{"compound": "H1 O6 Sr1 Te1 V1", "space_group": "P2_1/c, no. 14", "system": "(10-1) slab, outermost layer O, subsurface O (out of VO), Sr (out of SrO), O (out of SrO), Te, V (out of VO), HO and O, from the bulk band edges", "method": "HSE06", "ionization energy [eV]": 7.00}
{"compound": "bulk 2H-tungsten disulfide", "system": "diffusion of interstitial Ge, charge state +2", "method": "r2SCAN", "remark": "r2SCAN's barrier changed by -0.18 eV from the smaller supercell to the larger, so it may not be converged in the cell's size", "migration barrier in the (0 0 1) plane [eV]": 1.30}
{"compound": "Hf1 Ir3 Y2", "space_group": "P4/mmm, no. 123", "system": "(100) slab, outermost layer a half-occupied layer of Ir, subsurface Y2Hf", "method": "r2SCAN", "direction-averaged surface stress (tensile positive) [N/m]": 0.9}
{"compound": "InV2O5", "space_group": "Cmcm", "system": "(100) surface, ending in InV2O5 over InV2O5", "method": "r2SCAN", "direction-averaged surface stress (tensile positive) [N/m]": 2.6}
{"compound": "nickel monophosphide (NiP)", "space_group": "Cmc2_1, no. 36", "system": "(110) slab, outermost layer Ni, subsurface P", "method": "r2SCAN", "direction-averaged surface stress (tensile positive) [N/m]": 0.2}
{"compound": "KLaS2", "space_group": "R-3m", "system": "N on S's site, in the growth that favours it most", "method": "r2SCAN+rVV10 with HSE06 band edges", "E_f(q = +2, E_F = E_VBM) [eV]": -0.37, "E_f(q = +1, E_F = E_VBM) [eV]": 0.55, "E_f(q = 0, E_F = E_VBM) [eV]": 1.67, "E_f(q = -1, E_F = E_VBM) [eV]": 2.93}
{"compound": "titanium trisulfide (TiS3)", "space_group": "P2_1/m, no. 11", "method": "r2SCAN+rVV10 with HSE06 band edges", "p-type doping limit above the VBM [eV]": -0.62, "depth of the n-type pinning level below E_C [eV]": -0.96}
{"compound": "Ba2CrO4", "space_group": "P21/c", "system": "(001) surface, ending in Ba over O, pattern: 2 of 2 that end so", "method": "r2SCAN+U", "outward relaxation of surface Ba atoms relative to the slab center [angstrom]": -0.17}